Calculations on C2H5 on the (111) surface of iridium precovered with 2.9 PF3 species per nm² (slab cell with a surface area of 1.03 nm²) with rev-vdW-DF2 (remark: this method missed its lab check on clean surfaces) yield a ΔE_form (ref. CH4(g) and H2(g)) of 0.75 eV and an E_ads − E_ads(clean surface), positive if weaker of -0.02 eV.